Computed values

At the r2SCAN+rVV10 level, the etch step (*O)SiF3 + Cl(g) → *O• + SiClF3(g) (Cl• breaking the last Si-O back bond, from the Si side; once the site has reacted with 1 HF) on (0001) surface of α-quartz SiO2 with 9.7 F per nm² (surface area of 1.44 nm² per cell) (remark: not checked against measurements) shows an energy to desorb the gaseous product of 0.50 eV.

According to HSE06-D3(BJ)//r2SCAN+rVV10 with a CCSD(T) cluster correction, the etch step (*N)2(*NH)Si(OH) + H2O(g) + H2O(g) → (*N)(*NH)Si(OH)2 + *NH + H2O(g) (H2O breaking the Si-N back bond (to *N), with a second H2O as the proton's relay) on β-Si3N4(0001) surface with 6.0 NH2 groups and 6.0 NH groups per nm² (simulation cell of 1.50 nm²) (remark: not checked against measurements; a better way to the gas may need less) has an E_des of the gaseous product of 0.31 eV.

According to rev-vdW-DF2//r2SCAN+rVV10, the reaction O-H* + Zr(NMe2)4 → O-Zr(NMe2)3* + HNMe2 (first ligand exchange) on hydroxylated monoclinic ZrO2(-111) with 2.3 terminal OH, 2.3 bridging OH and 2.3 H2O per nm² (A = 1.33 nm² per surface cell) (remark: not checked against measurements; includes a rearrangement after desorption; other bonds change too) has a desorption energy of the volatile product of -0.17 eV.